First-principles data

According to TASK, an O vacancy with added Cl near the interface of amorphous La2O3 on amorphous SiO2 (0.5 Å into the amorphous La2O3 from interface 1) (remark: one site in one model; shallow levels aren't counted; includes a wider rearrangement of the stack; its depth differs with its charge) has a preferred charge state for a Fermi level at the valence band top of amorphous La2O3 of 1 e and a thermodynamically stable charge state for EF at the a-La2O3 CBM of -1 e.
According to TASK, O vacancy in the vicinity of the a-HfO2/a-La2O3 interface (at a depth of 5.8 Å in amorphous La2O3 from interface 2, 4-fold coordinated by La) (remark: one site in one model; shallow levels aren't counted; includes a wider rearrangement of the stack; a lower structure may be missing) has a preferred charge state for a Fermi level at the valence band top of amorphous La2O3 of 2 e and a thermodynamically stable charge state for EF at the a-La2O3 CBM of 0.00 e.